formula	symmetry	case	theory	mean density of states in a window of roughly ±0.2 eV centred on EF [states/eV per atom]
Ta2AlC (11-20) surface	No. 160	9.2 Å film	r²SCAN	0.442